{"compound": "Li8N2Se", "space_group": "I41md", "system": "interstitial H", "method": "HSE06", "trap level E_t − E_v (1+/1-) [eV]": 2.37, "trap depth E_c − E_t (1+/1-) [eV]": 0.64}
{"compound": "MnPd₄(101) surface", "space_group": "I4/m, No. 87", "system": "half a plane of Mn termination above Pd", "method": "r²SCAN", "E_vac − E_F [eV]": 4.5}
{"compound": "CuPt-ordered InGaP2", "space_group": "R3m", "system": "(11-20) surface, ending in InGaP2 over InGaP2, from the bulk band edges", "method": "r²SCAN", "E_vac − E_VBM [eV]": 5.3}
{"compound": "Zr₂TiTe₆(101̄) surface", "space_group": "C2/m, No. 12", "system": "Te termination above Zr", "method": "r²SCAN+rVV10", "outward shift δz of outer Te atoms with respect to mid-slab [Å]": -0.07}
{"compound": "CuBS₂(101̄) surface", "space_group": "P2₁, No. 4", "system": "Cu termination above S", "method": "r²SCAN", "isotropic part of the surface stress tensor (positive for tension) [N/m]": -0.7}
{"compound": "hexagonal germania", "system": "complex of a vacancy on the germanium sublattice and a vacancy on the oxygen sublattice", "method": "HSE06", "remark": "the host may rearrange around v_Ge–v_O(0); v_Ge–v_O(0) may not be converged; v_Ge–v_O can rearrange into a lower defect", "metastable acceptor ionization energy (0/1-) [eV]": 4.13, "metastable trap depth E_c − E_t (0/1-) [eV]": 1.34}
{"compound": "3C-silicon carbide", "space_group": "F4̄3m, No. 216", "system": "carbon-site nitrogen, defect formation energy minimized over growth conditions", "method": "r²SCAN with HSE06 band edges", "remark": "further charges may be stable", "formation energy with the Fermi level at midgap [eV]": -0.22}
{"compound": "K₃VO₃S", "space_group": "P2₁/m, No. 11", "system": "vacancy on the potassium sublattice, lattice site 2e (0.72, 0.25, 0.22), growth environment where the defect forms most readily", "method": "r²SCAN with HSE06 band edges", "remark": "further charges may be stable", "formation energy with the Fermi level at midgap [eV]": 0.57}
{"compound": "BaV2TeO8", "space_group": "P21/c", "system": "O vacancy, site 4e at 0.37 0.54 0.95", "method": "r²SCAN with HSE06 band edges", "remark": "further charges may be stable", "trap level E_t − E_v (2+/1+) [eV]": 2.38, "trap depth E_c − E_t (2+/1+) [eV]": 1.50}
{"compound": "Cu2O", "space_group": "Pn-3m", "system": "Zn on Cu's site", "method": "HSE06", "remark": "shallow levels aren't counted", "upper limit of the stable charge-state range [e]": 1, "lowest stable charge state q_min [e]": -1}
{"compound": "Ga(IO3)3", "space_group": "P63", "system": "Mg on Ga's site", "method": "r²SCAN with HSE06 band edges", "unpaired-electron count n_unp at a net charge of +1": 0.00, "unpaired-electron count n_unp at a net charge of 0": 1, "unpaired-electron count n_unp at a net charge of -1": 0.00}
{"compound": "BaY₂Te₄", "space_group": "Pnma, No. 62", "system": "yttrium-site magnesium, 4c position, (x, y, z) = (0.06, 0.25, 0.39), growth chemical potentials minimizing the defect's E_form", "method": "r²SCAN+rVV10 with HSE06 band edges", "formation energy with the Fermi level at midgap [eV]": 0.18}